Computed values

According to DFT (PBEsol), a neutral Cu-on-Fe antisite in CuMnFe4O8 (F-43m) (28-atom cell) has a mean density of states in a window of roughly ±0.4 eV centred on E_F of 0.795 states/eV per atom, a spin polarization near E_F of -56.35 %, a total magnetic moment per cell of 17.86 Bohr magnetons and a largest atomic spin magnetic moment of 3.453 Bohr magnetons.